{"formula": "LaSc₃I₄Br₄", "sg": "#8", "xc": "HSE06+D3(BJ)", "formation energy per atom [eV/atom]": -1.8}
{"formula": "CdZn2S2Te", "sg": "P3m1", "case": "(11-20) surface, 4.1 Å film", "xc": "HSE06", "E_vac − E_CBM [eV]": 3.1}
{"formula": "tetragonal rutile tin(IV) oxide", "case": "cobalt replacing tin (CoSn), 1 in 8", "xc": "mBEEF", "remark": "doubtful: it includes the strain energy of another functional's geometry", "ΔE_sub [eV]": 3.4}
{"formula": "Li₃BaTa₄O₁₂", "sg": "#204", "case": "neutral tantalum antisite on the lithium site (TaLi), 40-atom cell, from the pure elements", "xc": "SevenNet-l3i5 (machine-learned potential)", "ΔEf [eV]": 4.0}
{"formula": "Sn₃Ge₅Si₄", "sg": "#8", "case": "aluminum replacing germanium (AlGe) (site 5 of 5), 1 in 15", "xc": "r²SCAN", "remark": "doubtful", "ΔE_sub [eV]": 0.1}
{"formula": "RbNiBr3", "sg": "P63/mmc", "case": "(11-20) surface, 7.2 Å film", "xc": "HSE06", "remark": "not the ground state", "E_vac − E_CBM [eV]": 3.3}
{"formula": "Fe₂Al₃Si", "sg": "#227", "xc": "r2SCAN+rVV10", "DOS near EF (about ±0.4 eV) [states/eV per atom]": 0.536}
{"formula": "(10-10) NaIrS₂ surface", "sg": "#164", "case": "9.4 Å film", "xc": "HSEsol", "E_vac − E_VBM [eV]": 5.1}
{"formula": "ordered Hf₀.₅Ti₀.₅Al", "sg": "#123", "case": "neutral titanium antisite on the hafnium site (TiHf), 32-atom cell", "xc": "HSE06", "DOS near EF (about ±0.4 eV) [states/eV per atom]": 0.560}
{"formula": "Cu3Sn", "sg": "P63/mmc", "case": "Au substituting for Sn, 1 in 6", "xc": "r²SCAN", "DOS near EF (about ±0.4 eV) [states/eV per atom]": 0.280}
{"formula": "(101) Ag₉Cu surface", "sg": "#123", "case": "8.5 Å film", "xc": "GGA-PBEsol", "DOS near EF (about ±0.2 eV) [states/eV per atom]": 0.309}
{"formula": "V₂Se", "sg": "#129", "case": "two-dimensional crystal, 1 layer", "xc": "HSE06+D3(BJ)", "DOS near EF (about ±0.2 eV) [states/eV per atom]": 0.612}